Computed values

Compound  Space group  Case  Method  Remark  Substitution energy E_sub [eV]
orthorhombic LaScCu₄  Cmmm  nickel substituting for copper, site fraction 1/16  r²SCAN+rVV10  doubtful: it includes the strain energy of another functional's geometry  -0.17
BaV2P2  I4/mmm  Mo substituting for V, 1 in 10  PET-OMat-S (machine-learned potential)  -  0.33
tetragonal BaAg₂BiP  P4/nmm  magnesium substituting for silver (4-fold site), site fraction 1/16  r2SCAN  doubtful  -1.21
monoclinic Cd₅Zn₂Se₇  Cm  arsenic substituting for selenium (site 1 of 7), site fraction 1/21  PET-OMat-S+D3(BJ) (machine-learned potential)  -  1.84
low-temperature orthorhombic La₂CuO₄  -  barium substituting for lanthanum, site fraction 1/8  WC  doubtful: it includes the strain energy of another functional's geometry  2.15
GeSi11  C222  Bi substituting for Ge, 1 in 4  HSE06  -  1.77
monoclinic CaYAgS₃  C2/m  phosphorus substituting for sulfur (next to 4 Ag and 2 Y), site fraction 1/18  r2SCAN  -  1.72
K2NiF4-type Ca2SiO4  I4/mmm  Au substituting for Si, 1 in 5  r²SCAN+D3(BJ)  doubtful: it includes the strain energy of another functional's geometry  11.63